Simulation summary

| formula | system | functional | remark | result |
|---|---|---|---|---|
| N-doped 2H-WS2 (P63/mmc) with 1% of S sites substituted (3.7×10²⁰ cm⁻³) | bulk layered crystal, periodic array of neutral dopants, at the undoped r2SCAN+rVV10 lattice, no spin-orbit coupling | r2SCAN on r2SCAN+rVV10 geometries | not checked against measurements | unfolded-band spectral weight at kF 55 %; N band character at EF 8.8 %; fraction of the band on the replaced host atom prior to doping, at the Fermi surface 0.3 % |
| AlAs:Ge (F-43m, N_Ge = 6.8×10²⁰ cm⁻³, 3.12% of As sites) | periodic array of neutral dopants, at the undoped r2SCAN lattice, no spin-orbit coupling | r²SCAN | not checked against measurements | unfolded-band spectral weight at kF 65 %; Ge band character at EF 18 %; fraction of the band on the replaced host atom prior to doping, at the Fermi surface 2.6 % |
| 1.56 at.% Zn-substituted Si (Fd-3m, impurity density 7.7×10²⁰ cm⁻³) | periodic array of neutral dopants, at the undoped r2SCAN lattice, no spin-orbit coupling | TASK on r2SCAN geometries | not checked against measurements; the band is ill-defined at some k-points | unfolded-band spectral weight at kF 53 %; Zn band character at EF 13 %; fraction of the band on the replaced host atom prior to doping, at the Fermi surface 1.6 % |